DFT results

Si3N4 on Si(001), Si atom (bonded to 1 H at 1.48 Å, 1 N at 1.80 Å and 2 Si at 2.41 to 2.47 Å; bonded to the added H; 0.5 Å into the Si from the interface) at interstitial H (charge -1; 1.0 Å into the Si from the interface) in a stack
functional: PBEsol ΔSCF on HSE06 geometries
remark: atoms' shifts narrowly missed their lab check; one small model of the interface; the frozen core made Si's shifts 12% too large in test molecules
XPS binding-energy shift of Si 2p from the same atom's defect-free value: -0.21 eV
Si 2p core-level shift in the initial-state approximation, with respect to the same atom in the absence of the defect: -0.26 eV
ΔE<sub>B</sub>^final(Si 2p), screening term only, vs. the same atom without the defect: 0.05 eV

SiO<sub>2</sub>-capped Si<sub>0.5</sub>Ge<sub>0.5</sub>(001) pseudomorphically strained to silicon, Si atom (bonded to 3 O at 1.61 to 1.64 Å and 1 Si at 2.41 Å; 1.2 Å from the defect's centre; 3.3 Å into the amorphous SiO2 from the interface) at an O vacancy (charge 0; 2.7 Å into the amorphous SiO2 from the interface) in a stack
functional: r²SCAN ΔSCF on HSE06 geometries
remark: atoms' shifts narrowly missed their lab check; one small model of the interface; the alloy is an ordered stand-in; the frozen core made Si's shifts 12% too large in test molecules; includes this model's interface dipole
Si 2p core-level shift relative to the mean binding energy inside defect-free Si<sub>0.5</sub>Ge<sub>0.5</sub>: 3.17 eV

GaN/Si<sub>3</sub>N<sub>4</sub> heterostructure formed on the polar surfaces of GaN, Si atom (bonded to 3 N at 1.76 to 1.85 Å and 1 Si at 2.58 Å; 1.7 Å from the defect's centre; 4.5 Å into the amorphous Si3N4 from the interface at the Ga face (0001) of GaN) at an N vacancy (charge -1; 3.4 Å into the amorphous Si3N4 from the interface at the Ga face (0001) of GaN) in a stack
functional: PBEsol ΔSCF on HSE06 geometries
remark: atoms' shifts narrowly missed their lab check; one small model of the interface; the frozen core made Si's shifts 12% too large in test molecules
XPS binding-energy shift of Si 2p from the same atom's defect-free value: -1.74 eV
Si 2p core-level shift in the initial-state approximation, with respect to the same atom in the absence of the defect: -1.17 eV
ΔE<sub>B</sub>^final(Si 2p), screening term only, vs. the same atom without the defect: -0.57 eV

nitrided SiO2 on the polar faces of 4H-SiC, Si atom (bonded to 4 O at 1.61 to 1.75 Å; 2.5 Å from the defect's centre; 4.6 Å into the amorphous SiO2 from the interface at the Si face (0001) of 4H-SiC) at an O vacancy (charge +1; spin moment 1 μB; 5.4 Å into the amorphous SiO2 from the interface at the C face (000-1) of 4H-SiC) in a stack
functional: PBEsol ΔSCF on HSE06 geometries
remark: atoms' shifts narrowly missed their lab check; one small model of the interface; the mean of any spin-split line; the carrier is trapped on other atoms nearby; the frozen core made Si's shifts 12% too large in test molecules; not converged with the cell's size
XPS binding-energy shift of Si 2p from the same atom's defect-free value: 1.21 eV

m-HfO<sub>2</sub>(001) on a-SiO<sub>2</sub>, Si atom (bonded to 4 O at 1.60 to 1.64 Å; 7.7 Å from the defect's centre; 4.8 Å into the amorphous SiO2 from the other interface) at interstitial H (charge +1; 1.3 Å into the amorphous SiO2 from the interface) in a stack
functional: r²SCAN ΔSCF on HSE06 geometries
remark: atoms' shifts narrowly missed their lab check; one small model of the interface; the frozen core made Si's shifts 12% too large in test molecules
Si 2p chemical shift from the average binding energy in the bulk-like region of the amorphous SiO<sub>2</sub> in the absence of the defect: -0.10 eV

GaN/SiO<sub>2</sub> heterostructure formed on the polar surfaces of GaN, Si atom (bonded to 2 O at 1.64 to 1.67 Å, 1 N at 1.79 Å and 1 Ga at 2.48 Å; 1.4 Å from the defect's centre; 1.1 Å into the amorphous SiO2 from the interface at the N face (000-1) of GaN) at an O vacancy (charge 0; 1.7 Å into the amorphous SiO2 from the interface at the N face (000-1) of GaN) in a stack
functional: PBEsol ΔSCF on HSE06 geometries
remark: atoms' shifts narrowly missed their lab check; one small model of the interface; the frozen core made Si's shifts 12% too large in test molecules
Si 2p chemical shift from the average binding energy in the bulk-like region of the amorphous SiO<sub>2</sub> in the absence of the defect: -0.94 eV
ΔE<sub>init</sub>(Si 2p) relative to the mean binding energy inside defect-free a-SiO<sub>2</sub>: 0.18 eV
core-hole relaxation contribution to the Si 2p chemical shift vs. the defect-free a-SiO<sub>2</sub> interior average: -1.12 eV

SiO<sub>2</sub>-capped Si<sub>0.75</sub>Ge<sub>0.25</sub>(001) pseudomorphically strained to silicon, Si atom (bonded to 3 O at 1.62 to 1.65 Å and 1 Si at 2.56 Å; 1.3 Å from the defect's centre; 1.7 Å into the amorphous SiO2 from the interface) at an O vacancy (charge 0; 2.2 Å into the amorphous SiO2 from the interface) in a stack
functional: r²SCAN ΔSCF on HSE06 geometries
remark: atoms' shifts narrowly missed their lab check; one small model of the interface; the alloy is an ordered stand-in; the frozen core made Si's shifts 12% too large in test molecules
XPS binding-energy shift of Si 2p from the same atom's defect-free value: -0.59 eV

SiO2 on Si(001), Si atom (bonded to 1 O at 1.69 Å and 3 Si at 2.35 to 2.36 Å; 1.8 Å from the defect's centre; 0.7 Å into the Si from the interface) at a regular Si-Si bond with added H (charge -1; 0.3 Å into the amorphous SiO2 from the interface) in a stack
functional: HSE06 ΔSCF
remark: atoms' shifts narrowly missed their lab check; one small model of the interface; the passivant doesn't stay bonded at the defect; the frozen core made Si's shifts 12% too large in test molecules
XPS binding-energy shift of Si 2p from the same atom's defect-free value: -0.43 eV